DFT results

ordered CoSn0.25Ge1.75 in P-43m, No. 215; DFT (r2SCAN); mass density 7.827 g/cc; nearest-neighbor distance averaged over all atoms 2.431 Å; lattice parameter along the a axis 5.678 Å; mean bond length at the Sn site for 4-fold coordination 2.543 Å; mean bond length at the Ge site for 4-fold coordination 2.448 Å